Calculated properties

formula, system, theory, remark, "surface reaction energy ΔE, each adsorbate in its own cell [eV]"
reaction chd* → cyclo[CH2CHCHCHCHCH]* + H* on Al-terminated RuAl(100), "chd: 1,3-cyclohexadiene", RPBE//rev-vdW-DF2, not checked against measurements, 0.17